First-principles data

Calculations on the reaction Co(iPr-amd)2* → Co(iPr-amd)* + iPr-amd* on Si-terminated CoSi2(111) (iPr-amd: N,N'-diisopropylacetamidinate) with harmonic transition-state theory on rev-vdW-DF2 (remark: this method missed its lab check on barriers) yield a log10 of the forward rate constant in s⁻¹ (200 °C) of 8.1, a log10 of the forward rate constant in s⁻¹ (300 °C) of 8.8, a log10 of the forward rate constant in s⁻¹ (400 °C) of 9.4 and a log10 of the backward rate constant in s⁻¹ (300 °C, per site at unit coverages) of -14.9.